{"compound": "ordered Sr0.5Ca0.5CuAs", "space_group": "P-3m1", "system": "under uniaxial strain of +1.5% in the [0001] direction, other dimensions fixed", "method": "DFT-PBEsol", "DOS within ~0.2 eV of E_F [states/eV per atom]": 0.135, "E_strained − E_unstrained [meV per atom]": 0.828, "stress along the uniaxial loading direction (positive for tension) [GPa]": 1.252}
{"compound": "Hf3GeSn2", "space_group": "P3m1", "method": "DFT-PBEsol", "DOS within ~0.4 eV of E_F [states/eV per atom]": 0.925}
{"compound": "MoCr4In", "space_group": "F-43m", "system": "using the MoCr4Al cell parameters", "method": "DFT-r2SCAN", "Poisson's ratio (Voigt–Reuss–Hill average)": 0.321, "v_L (polycrystal) [km/s]": 6.991, "speed of sound (shear waves, polycrystal) [km/s]": 3.589, "Debye temperature Θ_D from the average sound velocity [K]": 513.5}
{"compound": "Nb3Ru2Mo2", "space_group": "R-3m", "method": "vdW-DF3-opt1", "volume [Å^3/atom]": 15.7}
{"compound": "Ta2CrGe3C6", "space_group": "P3m1", "method": "PBEsol+SOC", "magnetic moment [μB/atom]": 0.16}
{"compound": "ordered CaHf0.5Ti0.5O3", "space_group": "I4/m", "system": "uniaxial strain ε = +0.8% along [100]", "method": "DFT-r2SCAN", "volume [Å^3/atom]": 12.1}
{"compound": "La4Zn2Mg", "space_group": "R-3m", "method": "AM05", "remark": "doubtful: it includes the strain energy of another functional's geometry", "heat of formation [eV/atom]": -0.09}
{"compound": "Sc4RhNi2Ga", "space_group": "R-3m", "system": "on the lattice of Sc4RhPd2Ga", "method": "DFT-r2SCAN", "average nearest-neighbor distance ⟨d_NN⟩ [Å]": 2.805, "mean bond length between the Ni site and its 14 nearest neighbours [Å]": 3.044}
{"compound": "Au4Li3", "space_group": "Immm", "method": "DFT-HSE06", "DOS within ~0.2 eV of E_F [states/eV per atom]": 0.210}
{"compound": "AgSnSb", "space_group": "P3m1", "system": "+1% biaxial strain parallel to (0001), zero out-of-plane strain", "method": "PET-OMAD-S (machine-learned potential)", "E_strained − E_unstrained [meV per atom]": 1.875, "mean biaxial stress (tension positive) [GPa]": 1.199}
{"compound": "AuPS2", "space_group": "Pm", "method": "r2SCAN+D3(BJ)", "heat of formation [eV/atom]": -0.21}
{"compound": "Ag6GeSO8", "space_group": "I4_1/amd", "system": "shear strain of +4.5% between the [100] and [001] directions", "method": "SCAN+rVV10", "theoretical E_g [eV]": 0.00}
{"compound": "CsAgS3", "space_group": "C2/c", "system": "(001) biaxial strain, ε = +2%", "method": "DFT-r2SCAN", "remark": "doubtful", "hole effective mass (harmonic mean over directions) [m_e]": 2.156}
{"compound": "Mg3Zn3S2Se4", "space_group": "P3m1", "system": "at 4 GPa", "method": "DFT-r2SCAN", "hole effective mass (harmonic mean over directions) [m_e]": 0.467}
{"compound": "Ga2Te5", "space_group": "I4/m", "system": "+3% uniaxial strain along [100]", "method": "DFT-r2SCAN", "remark": "doubtful", "hole effective mass (harmonic mean over directions) [m_e]": 0.436}
{"compound": "diniobium carbide (Nb2C)", "space_group": "P-3m1", "system": "+2% biaxial strain parallel to (11-20), zero out-of-plane strain", "method": "DFT-HSE06", "theoretical E_g [eV]": 0.00, "experimental value": "unstrained NbC0.5 (alloy, orthorhombic): band gap 0 eV (a metal, no gap)"}
{"compound": "MgGe2", "space_group": "R-3m", "method": "DFT-r2SCAN", "Debye temperature Θ_D from the average sound velocity [K]": 322.6}
{"compound": "TiMnAs", "space_group": "P-62m", "system": "spins up-up-down", "method": "v2-sregTM", "spin polarization P close to the Fermi level [%]": 11.71, "max. atomic spin moment m_s [μB]": 1.787}
{"compound": "ordered HfPtZn0.75Cd0.25", "space_group": "P-1", "system": "+2.4% biaxial strain parallel to (010), zero out-of-plane strain", "method": "DFT-PBEsol", "DOS within ~0.4 eV of E_F [states/eV per atom]": 0.449, "E_strained − E_unstrained [meV per atom]": 22.30, "mean biaxial stress (tension positive) [GPa]": 8.273}
{"compound": "potassium peroxide (KO)", "space_group": "Cmce", "system": "uniaxial strain ε = -1.5% along [100]", "method": "DFT-HSE06", "longest O bond length in the first coordination shell [Å]": 1.491, "mean transverse strain ε_trans [%]": 0.439}
{"compound": "Al2GeSe", "space_group": "I-42d", "system": "(001) biaxial strain, ε = -0.8%", "method": "r2SCAN+D3(BJ)", "hole effective mass (harmonic mean over directions) [m_e]": 0.498, "E_strained − E_unstrained [meV per atom]": 1.000, "mean biaxial stress (tension positive) [GPa]": -0.834}
{"compound": "Co7Pd", "space_group": "P-6m2", "method": "TM", "DOS within ~0.2 eV of E_F [states/eV per atom]": 0.832, "spin polarization P close to the Fermi level [%]": -64.29, "max. atomic spin moment m_s [μB]": 1.720}
{"compound": "ordered InSe0.5S0.5", "space_group": "P-3m1", "method": "PET-OMAD-S+D3(BJ) (machine-learned potential)", "bulk modulus B [GPa]": 38}
{"compound": "FeNi6Ge", "space_group": "P4/mmm", "system": "+1.6% uniaxial strain along [001]", "method": "DFT-PBEsol", "mean transverse strain ε_trans [%]": -0.566}
{"compound": "ordered Zr0.5Ti0.5Te2", "space_group": "P2/m", "system": "under uniaxial strain of +2% in the [001] direction, other dimensions fixed", "method": "r2SCAN+D3(BJ)", "theoretical E_g [eV]": 0.00}
{"compound": "BaPbHgO2Br2", "space_group": "Cm", "method": "MACE-MPA-0+D3(BJ) (machine-learned potential)", "heat of formation [eV/atom]": -1.68}
{"compound": "TiSHCl", "space_group": "R3m", "method": "HSE06+BSE", "binding energy E_b of the lowest-energy direct exciton [eV]": 0.356, "spectral position of the lowest-energy bright exciton [eV]": 1.958, "onset of the high-absorption region (α ≥ 10/μm) [eV]": 1.855}
{"compound": "Mn3Pd4In", "space_group": "I4/mmm", "method": "BEEF-vdW", "remark": "not the ground state; doubtful: it relaxed to a cell whose proportions differ from the given one's by over 8%", "theoretical E_g [eV]": 0.00}
{"compound": "Pt2Hg3Se2Te3", "space_group": "C2/m", "method": "DFT-PBEsol", "DOS within ~0.2 eV of E_F [states/eV per atom]": 0.478}
{"compound": "NiCo2HfO6", "space_group": "R3", "system": "+2.4% biaxial strain parallel to (0001), zero out-of-plane strain", "method": "MACE-MPA-0 (machine-learned potential)", "E_strained − E_unstrained [meV per atom]": 12.63, "mean biaxial stress (tension positive) [GPa]": 7.733}
{"compound": "Nb2V3Fe", "space_group": "R-3m", "system": "(0001) biaxial strain, ε = -1.6%", "method": "DFT-r2SCAN", "volume [Å^3/atom]": 14.3}
{"compound": "cobalt digermanide (CoGe2)", "space_group": "P4_2/mnm", "method": "DFT-PBEsol", "bulk modulus B [GPa]": 123}